Calculated properties

Task: estimate the r2SCAN+rVV10 result for a Cl atom (bonded to Hf of the surface; accepting an H bond from O) of reacted Si2Cl6 (split into Cl5Si2 (on Hf and O) and Cl (on Hf)) on hydroxylated m-HfO2(-111) slab with 2.3 singly coordinated and 2.3 bridge-bonded OH groups per nm² of surface (surface coverage 0.76 nm⁻²) (remark: other products may be lower).
Answer: r(Cl_ads–Hf_surf) 2.48 Å, H-to-acceptor distance in the hydrogen bond received from oxygen 2.44 Å and height h above the top non-H atom of the adsorbate-free slab 0.7 Å